DFT results

Within PBEsol ΔSCF on r2SCAN+rVV10 geometries, a surface Zr atom (bonded to 6 O, and to O of the adsorbate; 1.3 Å below the adsorbate-free surface's top heavy atom) beside intact adsorbed AlMe2(OiPr) on clean (-111) face of ZrO$_2$ in the monoclinic phase (at a coverage of 0.75/nm²) (remark: its lab check passed, but had no case like this; less sure for a transition metal in a compound) is found to have a zirconium 3d5/2 core-electron binding energy shift (ΔCEBE) from the same level in the substrate of 0.02 eV.